compound, case, method, remark, electron affinity (EA) [eV]
SnSSe, "2D slab, strained -1.2% along both in-plane axes", DFT-r2SCAN, doubtful, 4.99
zirconium nitride chloride, "2D slab, +1.5% in-plane uniaxial strain perpendicular to the shortest lattice vector", PBE0@PBE, -, 3.95